Calculated properties

| crystal | system | theory | remark | result |
|---|---|---|---|---|
| freestanding Hf0.5Zr0.5O2 membrane with (112) faces and 7 cation layers, derived from the tetragonal P42/nmc polymorph | indexed on a 3.6 × 3.6 × 5.2 Å cell, Hf and Zr in alternate planes, bare | r2SCAN+rVV10 | this method missed its lab check; it may have no barrier to the lower form; only metastable | change from the bulk in the spacing between cation layers 1 and 2 (counted from the face with the higher vacuum level) -18.1 %; change from the bulk in the spacing between cation layers 2 and 3 (counted from the face with the higher vacuum level) 14.3 %; change from the bulk in the spacing between cation layers 3 and 4 (counted from the face with the higher vacuum level) 0.3 %; change from the bulk in the spacing between cation layers 4 and 5 (counted from the face with the higher vacuum level) -4.3 %; change from the bulk in the spacing between cation layers 5 and 6 (counted from the face with the higher vacuum level) 15.4 %; change from the bulk in the spacing between cation layers 6 and 7 (counted from the face with the higher vacuum level) -18.8 % |
| a free-standing (111) film of 2 cation layers cut from polar orthorhombic (Pca21) HfO2 | polar axis c, with 4 × (O replaced by 2 F) on each face per 45 Å² cell | r2SCAN+rVV10 | not checked against measurements; it may have no barrier to the lower form; only metastable | change from the bulk in the spacing between cation layers 1 and 2 (counted from the polarization's positive face) 5.6 % |